{"compound": "WMo₃", "space_group": "R3̄m", "method": "PBEsol + SOC", "superconducting gap Δ [meV]": 0.041, "London penetration length [nm]": 29, "SC coherence length (ξ) [nm]": 3200, "renormalized Sommerfeld coefficient γ0(1 + λep) [mJ/(K² mol of formula units)]": 7.0, "electronic density of states N(EF) for both spin directions [per eV per atom]": 0.54, "plasma frequency ωp [eV]": 8.1}
{"compound": "Se₂S", "space_group": "P2₁", "method": "r²SCAN+rVV10", "average on-site force constant of Se [N/m]": 117, "average on-site force constant of S [N/m]": 124}
{"compound": "NaAlSiO₄", "space_group": "P2₁3", "method": "r²SCAN", "remark": "has imaginary modes", "static dielectric constant ε0": 6.3, "measured": "NaAlSiO4 (nepheline, P63): static permittivity = 6.2 (at 50 Hz)"}
{"compound": "LaPt₂B", "space_group": "P6₂22", "method": "r²SCAN", "largest phonon frequency in the Brillouin zone [cm^-1]": 628, "centroid of the phonon DOS [cm^-1]": 199, "Debye temperature ΘD based on the mean phonon frequency ⟨ω⟩ [K]": 381, "max. phononic bandgap width [cm^-1]": 244, "phonon zero-point energy EZP [meV per atom]": 36.9, "specific heat at constant volume at 298 K [kJ/(kg K)]": 0.165}
{"compound": "SrVO3", "space_group": "I4/mcm", "method": "r²SCAN+U", "bulk modulus [GPa]": 176}
{"compound": "MgScGaS4", "space_group": "Pnma", "method": "r²SCAN", "frequency of the most intense IR-active phonon [cm^-1]": 245, "maximum IR mode intensity [km/mol]": 721, "total IR intensity [km/mol]": 3708, "max. polar LO freq. [cm^-1]": 433}
{"compound": "copper(I) vanadate (Cu₃VO₄)", "space_group": "I4̄2m", "system": "electron transport", "method": "HSE06 + SOC", "peak thermoelectric power factor per relaxation time at 300 K for a thermopower magnitude of 100 μV/K or more [×10¹⁰ W/(m K² s)]": 3.4}
{"compound": "AgCuCdSiSe₄", "space_group": "I4̄", "method": "r²SCAN + SOC", "remark": "The undoped crystal's own electrons and holes change the coefficient by 10 μV/K or more up to 10¹⁸ per cm³ at 600 K and up to 10¹⁹ at 900 K, and the second set's often at heavier doping and lower temperature too. Those values, of which some even have their sign reversed, hang on the gap, and on giving electrons and holes the same relaxation time. r2SCAN usually makes a gap too narrow. HSE06 gives these bands a gap of 1.32 eV", "Seebeck coefficient at zero doping and T = 600 K [uV/K]": -410, "Seebeck coefficient at zero doping and T = 900 K [uV/K]": -272}
{"compound": "Bi3ScO7", "space_group": "C2221", "system": "holes", "method": "HSE06 + SOC", "S (900 K, doping 1e+18 cm⁻³) [uV/K]": -53, "S (900 K, doping 1e+19 cm⁻³) [uV/K]": -47, "S (900 K, doping 1e+20 cm⁻³) [uV/K]": 19, "S (900 K, doping 1e+21 cm⁻³) [uV/K]": 133}
{"compound": "β-V₃S", "method": "r²SCAN", "αa (300 K) [ppm/°C]": 6.7, "axial thermal expansivity (1/b)(db/dT) at 300 K [ppm/°C]": 6.7, "αc(300 K) [ppm/°C]": 11.1}
{"compound": "Sr2CuTe2F2", "space_group": "P-4m2", "method": "r²SCAN", "square root of the per-axis mean-square displacement (MSD) of Sr at 298 K [Å]": 0.122, "square root of the per-axis mean-square displacement (MSD) of Cu at 298 K [Å]": 0.127, "square root of the per-axis mean-square displacement (MSD) of Te at 298 K [Å]": 0.118, "square root of the per-axis mean-square displacement (MSD) of F at 298 K [Å]": 0.122}
{"compound": "Ni2SeS", "space_group": "Cmm2", "system": "at 300 K", "method": "r²SCAN", "remark": "metallic, and in good metals electrons carry most of the heat; the lattice part leaves out scattering by electrons, so may be too high", "phononic part of the thermal conductivity for heat flow along the crystallographic a axis [W/(m K)]": 2.5, "LTC along the b-axis [W/(m K)]": 2.7, "lattice thermal conductivity along the c axis [W/(m K)]": 2.5}
{"compound": "NaHoSe₂", "space_group": "R3̄m", "method": "r²SCAN+rVV10", "vib. free energy (50 K) [meV per atom]": 24, "vib. free energy (100 K) [meV per atom]": 19, "vib. free energy (200 K) [meV per atom]": -4, "vib. free energy (298 K) [meV per atom]": -38, "vib. free energy (600 K) [meV per atom]": -187, "vib. free energy (1000 K) [meV per atom]": -445}
{"compound": "ThNF", "space_group": "R-3m", "system": "at 600 K", "method": "r²SCAN", "frequency at 50% cumulative lattice thermal conductivity [cm^-1]": 60, "frequency at 90% cumulative lattice thermal conductivity [cm^-1]": 182}
{"compound": "ordered MgSe₀.₇₅S₀.₂₅", "space_group": "R3m", "system": "holes in the valence band", "method": "r²SCAN + SOC", "peak thermoelectric power factor per relaxation time at 300 K for a thermopower magnitude of 100 μV/K or more [×10¹⁰ W/(m K² s)]": 4.3}
{"compound": "Ho₇PtI₁₂", "space_group": "R3̄", "method": "r²SCAN+rVV10", "remark": "has imaginary modes; without LO-TO splitting", "highest Γ-point phonon frequency [cm^-1]": 177}